HISS predicts that interstitial H in amorphous In-Hf-Zn oxide (In:Hf:Zn = 3:1:2) (remark: a learned potential made the glass; not checked against measurements) has a σ over sites of the lowest single-hop barrier, proton hopping to another O, charge +1 of 0.25 eV.
optB86b-vdW gives a sliding vdW heterobilayer (top layer MgCl2, bottom layer PtSe2, 0° twist, initial stacking AbC AbC, final stacking AbC BcA) (site order bottom to top, uppercase = anion, coherently strained layers) (remark: not checked against measurements; sensitive to the choice of valence shells) an interlayer binding energy (in AbC BcA stacking) of 16.83 meV/Å², a barrier for layer sliding away from the AbC BcA registry of 12.42 meV per unit cell, a sliding barrier per area (out of AbC BcA stacking) of 1.059 meV/Å², a barrier for layer sliding away from the AbC AbC registry of 11.43 meV per unit cell and a peak interlayer shear stress (out of AbC BcA stacking) of 244 MPa.
RPBE on r2SCAN geometries gives Rh on a lattice site (Rh_{Hf}) in hexagonal Hf (space group P6_3/mmc) (remark: not checked against measurements) a Rh defect formation energy (reference: elemental bulk Rh) of -0.52 eV.
PBEsol with a finer k-mesh on r2SCAN+rVV10 geometries predicts that the short-circuited W(110)/Pca2_1-Hf0.5Zr0.5O2(001)/W(110) heterostructure (thickness 8 cation planes, ordered alloy, bcc W electrodes strained onto the film, abrupt single-domain, P with respect to cubic fluorite, top interface with its first electrode layer replaced by Ti, P directed toward the top) (remark: the same calculation in HSE06 missed its lab check; a band edge is near the Fermi level in r2SCAN+rVV10, so carriers may spill into the film; electrons in the film probably pin an interface's barrier) has an electron barrier height for polarization directed away from the interface of 1.17 eV, an electron injection barrier at the electrode to which the polarization points of 0.25 eV, an EF − EV at the interface that the polarisation points away from of 2.85 eV and a hole SBH at the interface on the head side of the polarization vector of 3.77 eV.
HSE06 predicts that the Hf–Al complex (Hf_{Ge}–Al_{Ge}) in hexagonal GeO2 (charge 0, spin 1/2, about C1 symmetry, nucleus: O with 1 Ge at 1.74 Å and 1 Al at 1.75 Å, 2.46 Å from the atom with the most spin) (remark: HSE06, which gave the structure, may spread the hole too far; the sign means little, as η is near 1) has a nuclear quadrupole coupling constant of ¹⁷O of 4.50 MHz and a quadrupole asymmetry parameter of 0.98.
rev-vdW-DF2 gives an antiparallel bilayer of MgCl2 on PtS2 in AbC AcB stacking (sites lettered from the bottom, anions in capitals, strained to a common lattice) (remark: not checked against measurements) an interlayer distance between facing atomic planes of 3.052 angstrom, an electrostatic potential difference (vacuum above minus vacuum below) of 216.0 mV, an in-plane rigid-layer mode frequency of 19.5 cm⁻¹ and a LB mode frequency (rigid-layer approximation) of 35.6 cm⁻¹.
ωB97M-V//ωB97X-D3(BJ) gives the gas-phase dissociative electron attachment e⁻ + Ti(tBu)(OMe)3 → Ti(OMe)3⁻ + tBu (remark: not checked against measurements) a 0 K thermochemical limit for the reaction of 1.91 eV.
r2SCAN on PBEsol geometries predicts that randomly distributed substitutional Zn on Al sites in tetragonal CuAl2 (space group I4/mcm) (Al-site fraction 9%, overall site fraction 6.2/100) has a Fermi-level DOS per atom of 0.33 states/(eV atom).
r2SCAN+rVV10 gives the band of the symmetric Si-H stretch of SiH3 bonded to Si (one mode per cell) at the reacting site after the step Si2H6(g) → SiH3* + SiH3* (at the two atoms of one dimer (bare Si and bare Ge)) on (001) face of silicon (2×1 structure, rest of the surface covered with H) (cell area 2.4 nm²) (remark: not checked against measurements; the product may have lower forms) an out-of-plane IR intensity per cell of 15 km/mol.
harmonic transition-state theory on r2SCAN+rVV10//rev-vdW-DF2 gives the reaction Ir(MeCp)(cod)* → Ir(cyclo[C(CH2)CHCHCHCH])(cod)* + H* on Ir(111) precovered with 3.7 NH per nm² (1.61 nm² cell, cod: 1,5-cyclooctadiene) (remark: the same calculation in rev-vdW-DF2 missed its lab check on clean surfaces' barriers; the layer has a lower arrangement that the search missed; the search may have missed a lower arrangement of the layer; may be too fast, as any rise to the separated fragments isn't counted) a log10(kf/s⁻¹) at 200 °C of 1.9, a log10(kf/s⁻¹) at 300 °C of 3.8 and a log10(kf/s⁻¹) at 400 °C of 5.0.
r2SCAN gives Al on Ga's site next to interstitial Be in wurtzite GaN (space group P63mc) (charge +2, Cs symmetry, local vibrational mode: the 4th highest of 10 found about its light atoms, mostly of atoms other than the defect's Be and Al) (remark: further local modes may be missing; may lie within the host's longitudinal optical band) a fraction of the mode's kinetic energy on one N atom 1.67 Å from the defect Be atom of 0.02.
RPBE on rescaled rev-vdW-DF2 geometries gives H in place of one Mo atom 4.4 Å below the Mo(110) surface (H sits at the side of the vacancy, whose formation is included) (remark: the same calculation in rev-vdW-DF2 missed its lab check on pure metals) a substitution energy of H for Mo, H from gaseous ½ H2, Mo returned to solid Mo of 2.53 eV.